{"formula": "thallium(I) metavanadate", "sg": "Pbcm", "case": "conduction electrons", "xc": "r²SCAN+SOC", "remark": "The electrons are so heavy that they may hop rather than move in bands, which the calculation assumes", "peak τ-scaled power factor σS²/τ at 300 K [×10¹⁰ W/(m K² s)]": 12, "peak τ-scaled power factor σS²/τ at 600 K [×10¹⁰ W/(m K² s)]": 18, "peak τ-scaled power factor σS²/τ at 900 K [×10¹⁰ W/(m K² s)]": 19}
{"formula": "Ta3O6N", "sg": "Cm", "case": "conduction electrons", "xc": "HSE06+SOC", "peak τ-scaled power factor σS²/τ at 300 K [×10¹⁰ W/(m K² s)]": 5.1, "peak τ-scaled power factor σS²/τ at 600 K [×10¹⁰ W/(m K² s)]": 10, "peak τ-scaled power factor σS²/τ at 900 K [×10¹⁰ W/(m K² s)]": 14}